Calculated properties

α-Al₂O₃ (0001), clean surface, etch step *OH + *OH → *O + H2O(g) (H2O forming from OH and a neighbouring OH; once the site has reacted with 2 HCl), A = 1.37 nm² per surface cell
functional: transition-state theory on r2SCAN+rVV10
remark: not checked against measurements; the initial surface may have a lower form; the products lie above the transition state
log10[k(25 °C)/s⁻¹] for crossing the barrier: -12.0
log10[k(250 °C)/s⁻¹] for crossing the barrier: -1.0
log10[k(600 °C)/s⁻¹] for crossing the barrier: 4.9

amorphous InGaZnO_x (In/Ga/Zn molar ratio 3/1/2), O atom (bonded to 1 In, 1 Ga and 2 Zn at 1.86 to 2.17 Å), no defects, quench #6
functional: DFT (r2SCAN)
remark: such values missed their lab check; a learned potential made the glass
¹⁷O QCC (C_Q): -4.57 MHz
electric-field-gradient (EFG) asymmetry η: 0.39

2-atom copper cluster adsorbed on the (2×1)-reconstructed Si(100) surface passivated by one NH₂ and one H per dimer, with all NH₂ aligned on one side of the row, lowest-lying isomer found, unreacted with the support
functional: HSE06+D3(BJ)//r2SCAN+rVV10
remark: the same calculation in r2SCAN+rVV10 missed its lab check; an atom lies within the surface; may include a change of the surface itself; includes the cost of raising sunken adatoms to the surface; a much lower form may have been missed; rests on an intact structure that is metastable against reacting with the surface
energy gain per atom on clustering of isolated adatoms (positive if clustering is favorable): 0.46 eV
energy to remove one atom from the cluster as an isolated adatom: 0.93 eV

Ge:Hf₀.₅Zr₀.₅O₂, monoclinic P21/c, with Ge on 3.12% of cation sites and uncompensated V_O on 1.56% of O sites, unstressed, disorder represented by a single Zr₁₆Hf₁₅GeO₆₃ quasirandom cell
functional: DFT (PBEsol)
remark: not checked against measurements
shortest lattice parameter of the pseudocubic cell: 5.109 Å
intermediate pseudocubic lattice parameter: 5.202 Å
longest pseudocubic lattice parameter: 5.288 Å

HI adsorbed on Mo(111)
functional: rev-vdW-DF2
nearest surface Mo distance from adsorbate I: 2.96 Å
intramolecular I–H bond length of the adsorbed species: 1.75 Å

gas-phase electron-impact dissociative ionization e + MoO₂FCl → MoOFCl⁺ + O + 2e
functional: r2SCAN-D4//ωB97X-D3(BJ)
remark: not checked against measurements
thermochemical threshold at 0 K: 15.67 eV

InGaZnO₄ (amorphous, bare surface), C atom (in C6H18N3Si; bonded to 3 H and N; C-N 1.48 Å) of reacted SiH(NMe2)3 (split into C6H18N3Si (on O and Zn) and H (on Ga)), surface coverage 0.86 nm⁻²
functional: HSE06 ΔSCF on r2SCAN+rVV10 geometries
remark: its lab check passed, but had no case like this; one small patch, and a learned potential made the glass; other products may be lower
E_B(C 1s) (adsorbate-free surface E_vac = 0, calibrated to one experimental line): 291.98 eV

electron-induced dipolar dissociation (DD) of an isolated Ir(OH) molecule into Ir⁺ and [OH]⁻
functional: B2GP-PLYP-D3(BJ)//ωB97X-D3(BJ)
remark: not checked against measurements; a ground state's spin is unsure
thermochemical threshold at 0 K: 10.38 eV

Ru(0001)-(2×2) with 0.25 ML of O in hcp sites, surface Ru atom (bonded to 9 Ru, and to F of the adsorbate; 1.2 Å below the adsorbate-free surface's top heavy atom) beside reacted hexafluorobutadiene (split into F (on Ru) and C4F5 (on O and Ru)), surface coverage 0.99 nm⁻²
functional: r2SCAN+rVV10
remark: other products may be lower
Ru-Ru bond length (min): 2.56 Å
maximum Ru–Ru bond length: 2.73 Å
d(Ru–F_ads): 2.26 Å

cubic AlAs in F4̄3m, #216, Fe_Al at the (110) APB, with an in-plane translation away from the ideal structure, q = 0
functional: PBEsol on r2SCAN geometries
remark: not checked against measurements
segregation energy at the site closest to the fault plane (negative = bound): -0.389 eV

gas-phase reaction Hf(tBu)Cl3 → HfHCl3 + Me2C=CH2
functional: ωB97M(2)//PBE0-D3(BJ)
remark: not checked against measurements
ΔH‡_298K for a single step: 131.4 kJ mol⁻¹

hexagonal wurtzite GaN with a cation-site Mg fraction of 8.33% and an anion-site O fraction of 8.33%, zero stress, single Ga₄₄Mg₄N₄₄O₄ SQS, homogeneous polarization switching via the nonpolar h-BN-like phase
functional: r2SCAN+rVV10
transition-state volume per cation: 22.19 Å3
saddle-point c/a ratio: 1.399
calculated VBM–CBM gap (at the transition state): 1.9 eV

gas-phase dissociative electron attachment e⁻ + Zr(NMe2)(OH)2 → Zr(OH)2 + NMe2⁻
functional: r2SCAN-D4//ωB97X-D3(BJ)
remark: not checked against measurements; a ground state's spin is unsure
thermochemical threshold at 0 K: 3.47 eV

hydroxylated monoclinic HfO2(-111), with 2.3 terminal OH and 2.3 bridging OH per nm², reaction O-H* + AlMe2(OiPr) → O-AlMe(OiPr)* + CH4 (first ligand exchange), lateral cell size 1.31 nm²
functional: HSE06-D3(BJ)//r2SCAN+rVV10
calculated pre-reaction bandgap of the thin slab with surface states included: 5.93 eV
energy of the slab's highest occupied state with respect to vacuum prior to reaction: -7.75 eV
lowest unoccupied energy level of the starting slab with respect to vacuum: -1.82 eV
calculated E_gap (thin slab, incl. surface states, TS): 4.89 eV
calculated band gap of the thin slab after the reaction step (surface states included, any gas-phase product removed): 5.80 eV
post-reaction HOMO level of the slab relative to E_vac (any gaseous by-product removed): -7.37 eV

NaCl-type ZrP
functional: DFT (r2SCAN)
remark: not checked against measurements
total Fermi surface area, summed over both spins: 32.2 Å⁻²
average Fermi velocity: 8.68 ×10⁵ m/s
density of states at the Fermi level: 0.456 states/(eV atom)

isolated system of one neutral selenium atom and one neutral rhodium atom, lowest-lying state found, measured from the free-atom dissociation limit
functional: scalar-relativistic CCSD(T)
remark: not checked against measurements
E_int at R = 1 Å: 172.1 eV
E_int at R = 1.1 Å: 105.1 eV
E_int at R = 1.2 Å: 63.99 eV
E_int at R = 1.3 Å: 38.61 eV
E_int at R = 1.4 Å: 22.57 eV
E_int at R = 1.5 Å: 12.43 eV